* H-decorated dangling bond on an As atom bonded to two Ga and one In near the interface between Al$_{2}$O$_{3}$ and the In$_{0.5}$Ga$_{0.5}$As(110) substrate, 0.6 Å into the In0.5Ga0.5As from interface 1, the upper (110) face of In0.5Ga0.5As against Al2O3: TASK (remark: one site in one model; shallow levels aren't counted; a lower structure may be missing) stable charge across the gap of In0.5Ga0.5As 0.00 e